{"formula": "Al(NMe2)3 adsorbed on bare α-Al2O3(0001)", "case": "coverage 0.73 per nm², intact", "xc": "rev-vdW-DF2//r2SCAN+rVV10", "remark": "not checked against measurements; partly dissociated, with a bond stretched by over 18%; counts from the monomer, though the vapour can be largely dimers", "Ead (negative values indicate attraction to the surface) [eV]": -6.07}
{"formula": "w-AlN(0001) capacitor with SrO-terminated SrMoO₃(001) electrodes under short-circuit boundary conditions", "case": "8 cation planes thick, cubic perovskite SrMoO3 strained to fit the film, single domain", "xc": "spin-polarized r2SCAN+rVV10 on geometries relaxed without spin", "remark": "the same calculation in r2SCAN+rVV10 missed its lab check; an electrode reconstructed; an interface reacted; sensitive to spin; includes any change in the interface's bonding", "electron barrier with polarization pointing away from the electrode minus that with it pointing toward the electrode [eV]": 4.06}
{"formula": "CsCl-structured NiAl(110) on both sides of 3.4 F atoms per square nanometre", "case": "listed from the bottom up, close-packed rows parallel", "xc": "r2SCAN + Landauer transport", "remark": "this method missed its lab check on sharp joins of pure metals; an idealized interface", "area-specific resistance [fΩ m²]": 0.772, "1 − T̄ (T̄ = mean electron transmission probability) [%]": 44.2, "areal Landauer conductance [×10¹⁵ S/m²]": 0.5728}
{"formula": "Si(110) surface with its remaining dangling bonds terminated by H", "case": "reaction SiH2Cl2(g) → SiH2Cl* + Cl* (dissociative adsorption) at two bonded surface atoms (bare Ge and bare Ge), 1.25 nm² cell", "xc": "transition-state theory on r2SCAN+rVV10", "remark": "this method missed its lab check on barriers", "log10[k(800 °C)/s⁻¹], starting from the adsorbed state": 9.9, "log10[k(1000 °C)/s⁻¹], starting from the adsorbed state": 10.2}